According to HSE, a Ru_Ir center in Ti3IrO (Cmcm, #63) (1 of 6 replaced) has a substitution energy of 0.63 eV. According to AM05, S substituting for Br in Sr2H2BrI (P4mm) (1 in 4) has a calculated widest band gap in the vicinity of the Fermi level of 2.732 eV and a calculated energy separation between the highest filled and lowest empty states of 0.000 eV.